Computed values

gaseous Nb(SH), name: (sulfanyl)niobium by ωB97M-V//ωB97X-D3(BJ) (remark: a ground state's spin is unsure) → Nb 5s share of the extra electron's orbital in the relaxed anion 84 %, share of the extra electron's orbital in the relaxed anion that lies outside the free atoms' occupied shells 10 %, root-mean-square radius of the extra electron's orbital in the relaxed anion 2.7 Å
gaseous Nb(OH)2, name: dihydroxoniobium by ωB97M-V//ωB97X-D3(BJ) → Nb 5s share of the extra electron's orbital in the relaxed anion 75 %, Nb 4d share of the extra electron's orbital in the relaxed anion 21 %, share of the extra electron's orbital in the relaxed anion that lies outside the free atoms' occupied shells 5 %, root-mean-square radius of the extra electron's orbital in the relaxed anion 2.8 Å
gaseous NbH, name: niobium monohydride by ωB97M-V//ωB97X-D3(BJ) (remark: a ground state's spin is unsure) → Nb 5s share of the extra electron's orbital in the relaxed anion 75 %, Nb 4d share of the extra electron's orbital in the relaxed anion 9 %, H 1s share of the extra electron's orbital in the relaxed anion 5 %, share of the extra electron's orbital in the relaxed anion that lies outside the free atoms' occupied shells 11 %, root-mean-square radius of the extra electron's orbital in the relaxed anion 2.8 Å